First-principles data

polar o-Hf₀.₅Zr₀.₅O₂ with 6.25% of the cations replaced by Ti ((111)-oriented film, ε = +3% (biaxial), one Hf₁₅Zr₁₅Ti₂O₆₄ special quasirandom structure, monodomain, x1 along the long cell axis, x3 along P referenced to fluorite) was studied in DFT (LDA) (remark: not checked against measurements; linear only in small strains; functionals disagree widely), where its piezoelectric coefficient e33 equals -2.36 C m⁻².
wurtzite Al0.83Sc0.17N with La on 4.17% of the cation sites (stress-free, one quasi-random Al38Sc8La2N48 cell, single domain) was studied in DFT-r2SCAN (remark: not checked against measurements), where its piezoelectric coefficient e33 equals 1.74 C m⁻², its piezoelectric coefficient e31 equals -0.63 C m⁻², its piezoelectric coefficient e15 equals -0.37 C m⁻² and its e31,eff of a substrate-clamped thin film equals -1.35 C m⁻².
polar orthorhombic (Pca21) HfO₂ with Sr on 3.12% of the cation sites and compensating vacancies on 1.56% of the O sites ((111)-oriented film, ε = -2% (biaxial), one Hf₃₁SrO₆₃ special quasirandom structure, monodomain, x1 along the long cell axis, x3 along P referenced to fluorite) was studied in DFT-PBEsol (remark: not checked against measurements), where its piezoelectric coefficient e33 equals -1.75 C m⁻², its piezoelectric coefficient e31 equals -1.17 C m⁻², its piezoelectric coefficient e32 equals -1.64 C m⁻², its piezoelectric coefficient e15 equals -0.14 C m⁻² and its piezoelectric coefficient e24 equals 0.64 C m⁻².
Within DFT-PBEsol, polar orthorhombic (Pca21) ZrO2 with La on 3.12% of the cation sites, Ga on 3.12% of the cation sites and compensating vacancies on 1.56% of the O sites (stress-free, one quasi-random Zr30LaGaO63 cell, single domain, axis 1 the long one and 3 along the polarization as counted from fluorite) (remark: not checked against measurements) is found to have a piezoelectric coefficient e33 of -1.67 C m⁻², a piezoelectric coefficient e31 of -1.42 C m⁻², a piezoelectric coefficient e32 of -1.90 C m⁻², a piezoelectric coefficient e15 of -0.18 C m⁻² and a piezoelectric coefficient e24 of 0.63 C m⁻².
Within r2SCAN+rVV10, polar orthorhombic (Pca21) HfO2 with Sc on 9.38% of the cation sites and P on 9.38% of the cation sites (stress-free, one quasi-random Hf26Sc3P3O64 cell, single domain, axis 1 the long one and 3 along the polarization as counted from fluorite) (remark: not checked against measurements; functionals disagree widely) is found to have a piezoelectric coefficient e33 of -0.95 C m⁻².
wurtzite Al₀.₆₇Sc₀.₃₃N containing 8.33 at.% lanthanum relative to total cations ((0001) layer biaxially strained by +2%, one quasi-random Al₂₈Sc₁₆La₄N₄₈ structure, one polar domain) was studied in DFT (LDA) (remark: not checked against measurements), where its piezoelectric coefficient e33 equals 3.25 C m⁻², its piezoelectric coefficient e31 equals -0.73 C m⁻², its piezoelectric coefficient e15 equals -0.32 C m⁻² and its e31,eff of a substrate-clamped thin film equals -3.27 C m⁻².
Ca and Si co-doped wurtzite Al₀.₇₅Sc₀.₂₅N (4.17% and 4.17% of cation sites, respectively) (cell and ions relaxed to zero stress, one Al₃₂Sc₁₂Si₂Ca₂N₄₈ SQS cell, single ferroelectric domain) was studied in DFT-PBEsol (remark: not checked against measurements), where its piezoelectric coefficient e33 equals 2.30 C m⁻², its piezoelectric coefficient e31 equals -0.71 C m⁻², its piezoelectric coefficient e15 equals -0.32 C m⁻² and its e31,eff of a substrate-clamped thin film equals -2.00 C m⁻².
Within DFT (LDA), Mg and Ta co-doped wurtzite GaN (25% and 12.5% of cation sites, respectively) (cell and ions relaxed to zero stress, one Ga₃₀Mg₁₂Ta₆N₄₈ SQS cell, single ferroelectric domain) (remark: not checked against measurements) is found to have a piezoelectric coefficient e33 of 1.36 C m⁻², a piezoelectric coefficient e31 of -0.46 C m⁻², a piezoelectric coefficient e15 of -0.28 C m⁻² and an e31,eff of a substrate-clamped thin film of -1.01 C m⁻².
Within r2SCAN+rVV10, wurtzite-type Al₀.₇₅Sc₀.₂₅N containing 4.17 at.% substitutional phosphorus on an anion basis (cell and ions relaxed to zero stress, one Al₃₆Sc₁₂P₂N₄₆ SQS cell, single ferroelectric domain) (remark: not checked against measurements) is found to have a piezoelectric coefficient e33 of 2.02 C m⁻², a piezoelectric coefficient e31 of -0.63 C m⁻², a piezoelectric coefficient e15 of -0.25 C m⁻² and an e31,eff of a substrate-clamped thin film of -1.55 C m⁻².
Gd- and Ta-codoped o-HfO₂ (Pca2₁), Gd at 3.12% and Ta at 3.12% of the cation sublattice (0 GPa, Hf₃₀GdTaO₆₄ quasirandom supercell, single configuration, single domain, 1-axis on the long axis, 3-axis on the polarization vector as defined from cubic fluorite) was studied in DFT (LDA) (remark: not checked against measurements), where its piezoelectric coefficient e33 equals -1.51 C m⁻², its piezoelectric coefficient e31 equals -1.34 C m⁻², its piezoelectric coefficient e32 equals -1.38 C m⁻², its piezoelectric coefficient e15 equals -0.16 C m⁻² and its piezoelectric coefficient e24 equals 0.73 C m⁻².
Ge-substituted polar orthorhombic ZrO₂ (6.25% of cation sites) with plane-by-plane dopant filling of adjacent cation planes normal to the Pca2_1 c axis (0 GPa, relaxed Zr₃₀Ge₂O₆₄ supercell, single domain, 1-axis on the long axis, 3-axis on the polarization vector as defined from cubic fluorite) was studied in DFT-r2SCAN (remark: not checked against measurements), where its piezoelectric coefficient e33 equals -1.60 C m⁻², its piezoelectric coefficient e31 equals -2.13 C m⁻², its piezoelectric coefficient e32 equals -2.60 C m⁻², its piezoelectric coefficient e15 equals -0.61 C m⁻² and its piezoelectric coefficient e24 equals 0.88 C m⁻².
wurtzite Al0.67Sc0.33N with B on 4.17% of the cation sites (stress-free, one quasi-random Al30Sc16B2N48 cell, single domain) was studied in DFT-PBEsol (remark: not checked against measurements), where its piezoelectric coefficient e33 equals 3.00 C m⁻², its piezoelectric coefficient e31 equals -0.81 C m⁻², its piezoelectric coefficient e15 equals -0.23 C m⁻² and its e31,eff of a substrate-clamped thin film equals -2.97 C m⁻².
Within DFT-PBEsol, polar orthorhombic (Pca21) ZrO₂ with Y on 12.5% of the cation sites and compensating vacancies on 3.12% of the O sites ((111)-oriented film, ε = 0% (biaxial), one Zr₂₈Y₄O₆₂ special quasirandom structure, monodomain, x1 along the long cell axis, x3 along P referenced to fluorite) (remark: not checked against measurements; a more distorted form of the stress-free polar phase is lower) is found to have a piezoelectric coefficient e33 of -0.87 C m⁻², a piezoelectric coefficient e31 of -0.25 C m⁻², a piezoelectric coefficient e32 of -1.09 C m⁻², a piezoelectric coefficient e15 of 0.03 C m⁻² and a piezoelectric coefficient e24 of 0.82 C m⁻².
Within DFT-r2SCAN, polar orthorhombic (Pca21) Hf₀.₅Zr₀.₅O₂ with Y on 12.5% of the cation sites and compensating vacancies on 3.12% of the O sites ((111)-oriented film, ε = 0% (biaxial), one Hf₁₄Zr₁₄Y₄O₆₂ special quasirandom structure, monodomain, x1 along the long cell axis, x3 along P referenced to fluorite) (remark: not checked against measurements) is found to have a piezoelectric coefficient e33 of -0.45 C m⁻², a piezoelectric coefficient e31 of -0.19 C m⁻², a piezoelectric coefficient e32 of -0.99 C m⁻², a piezoelectric coefficient e15 of 0.17 C m⁻² and a piezoelectric coefficient e24 of 0.72 C m⁻².
Be and Si co-doped wurtzite AlN (16.7% and 16.7% of cation sites, respectively) (cell and ions relaxed to zero stress, one Al₃₂Be₈Si₈N₄₈ SQS cell, single ferroelectric domain) was studied in r2SCAN+rVV10 (remark: not checked against measurements), where its piezoelectric coefficient e33 equals 1.27 C m⁻², its piezoelectric coefficient e31 equals -0.39 C m⁻², its piezoelectric coefficient e15 equals -0.19 C m⁻² and its e31,eff of a substrate-clamped thin film equals -0.73 C m⁻².
wurtzite AlN with Sc on 33.3% of the cation sites ((0001) film at +1% biaxial strain, one quasi-random Al32Sc16N48 cell, single domain) was studied in DFT (LDA) (remark: not checked against measurements), where its piezoelectric coefficient e33 equals 3.32 C m⁻², its piezoelectric coefficient e31 equals -0.84 C m⁻², its piezoelectric coefficient e15 equals -0.19 C m⁻² and its e31,eff of a substrate-clamped thin film equals -3.74 C m⁻².
Within DFT-r2SCAN, polar o-ZrO₂ with 6.25% of the cations replaced by Ce ((111)-oriented film, ε = +1% (biaxial), one Zr₃₀Ce₂O₆₄ special quasirandom structure, monodomain, x1 along the long cell axis, x3 along P referenced to fluorite) (remark: not checked against measurements) is found to have a piezoelectric coefficient e33 of -1.47 C m⁻², a piezoelectric coefficient e31 of -2.32 C m⁻², a piezoelectric coefficient e32 of -1.97 C m⁻², a piezoelectric coefficient e15 of -0.34 C m⁻² and a piezoelectric coefficient e24 of 0.74 C m⁻².
polar orthorhombic (Pca21) Hf₀.₅Zr₀.₅O₂ with Gd on 6.25% of the cation sites and compensating vacancies on 1.56% of the O sites ((111)-oriented film, ε = 0% (biaxial), one Hf₁₅Zr₁₅Gd₂O₆₃ special quasirandom structure, monodomain, x1 along the long cell axis, x3 along P referenced to fluorite) was studied in DFT (LDA) (remark: not checked against measurements), where its piezoelectric coefficient e33 equals -1.53 C m⁻², its piezoelectric coefficient e31 equals -0.93 C m⁻², its piezoelectric coefficient e32 equals -1.48 C m⁻², its piezoelectric coefficient e15 equals -0.10 C m⁻² and its piezoelectric coefficient e24 equals 0.74 C m⁻².
yttrium- and gadolinium-doped Pca2_1 HfO₂ with the two dopants on 6.25% and 6.25% of the cation sites respectively and 3.12% of the O sites vacant for charge compensation (0 GPa, Hf₂₈Y₂Gd₂O₆₂ quasirandom supercell, single configuration, single domain, 1-axis on the long axis, 3-axis on the polarization vector as defined from cubic fluorite) was studied in DFT (LDA) (remark: not checked against measurements), where its piezoelectric coefficient e33 equals -0.77 C m⁻², its piezoelectric coefficient e31 equals 0.39 C m⁻², its piezoelectric coefficient e32 equals -1.01 C m⁻², its piezoelectric coefficient e15 equals 0.39 C m⁻² and its piezoelectric coefficient e24 equals 0.77 C m⁻².
polar orthorhombic (Pca21) Hf0.5Zr0.5O2 with La on 6.25% of the cation sites, Si on 3.12% of the cation sites and compensating vacancies on 1.56% of the O sites (stress-free, one quasi-random Zr15Hf14La2SiO63 cell, single domain, axis 1 the long one and 3 along the polarization as counted from fluorite) was studied in DFT-HSE06 (remark: not checked against measurements), where its piezoelectric coefficient e33 equals -1.04 C m⁻², its piezoelectric coefficient e31 equals -1.42 C m⁻², its piezoelectric coefficient e32 equals -1.49 C m⁻², its piezoelectric coefficient e15 equals -0.01 C m⁻² and its piezoelectric coefficient e24 equals 0.69 C m⁻².
polar orthorhombic (Pca21) ZrO₂ with Sr on 3.12% of the cation sites and compensating vacancies on 1.56% of the O sites ((001)-oriented film, ε = 0% (biaxial), one Zr₃₁SrO₆₃ special quasirandom structure, monodomain, x1 along the long cell axis, x3 along P referenced to fluorite) was studied in r2SCAN+rVV10 (remark: not checked against measurements), where its piezoelectric coefficient e33 equals -1.60 C m⁻², its piezoelectric coefficient e31 equals -1.49 C m⁻², its piezoelectric coefficient e32 equals -1.97 C m⁻², its piezoelectric coefficient e15 equals -0.25 C m⁻² and its piezoelectric coefficient e24 equals 0.65 C m⁻².
Within DFT-PBEsol, Al- and Ta-codoped o-Hf₀.₅Zr₀.₅O₂ (Pca2₁), Al at 6.25% and Ta at 6.25% of the cation sublattice ((001)-oriented film, ε = -2% (biaxial), one Hf₁₄Zr₁₄Al₂Ta₂O₆₄ special quasirandom structure, monodomain, x1 along the long cell axis, x3 along P referenced to fluorite) (remark: not checked against measurements) is found to have a piezoelectric coefficient e33 of -0.79 C m⁻², a piezoelectric coefficient e31 of -1.26 C m⁻², a piezoelectric coefficient e32 of -1.68 C m⁻², a piezoelectric coefficient e15 of -0.25 C m⁻² and a piezoelectric coefficient e24 of 0.65 C m⁻².
wurtzite Al₀.₆₇Sc₀.₃₃N containing 8.33 at.% gallium relative to total cations (cell and ions relaxed to zero stress, one Al₂₈Sc₁₆Ga₄N₄₈ SQS cell, single ferroelectric domain) was studied in DFT-PBEsol (remark: not checked against measurements), where its piezoelectric coefficient e33 equals 2.58 C m⁻², its piezoelectric coefficient e31 equals -0.75 C m⁻², its piezoelectric coefficient e15 equals -0.26 C m⁻² and its e31,eff of a substrate-clamped thin film equals -2.53 C m⁻².
Within DFT-PBEsol, polar orthorhombic (Pca21) Hf0.5Zr0.5O2 with Y on 6.25% of the cation sites and compensating vacancies on 1.56% of the O sites ((001) film at 0% biaxial strain, one quasi-random Hf15Zr15Y2O63 cell, single domain, axis 1 the long one and 3 along the polarization as counted from fluorite) (remark: not checked against measurements) is found to have a piezoelectric coefficient e33 of -1.32 C m⁻², a piezoelectric coefficient e31 of -1.22 C m⁻², a piezoelectric coefficient e32 of -1.47 C m⁻², a piezoelectric coefficient e15 of -0.19 C m⁻² and a piezoelectric coefficient e24 of 0.69 C m⁻².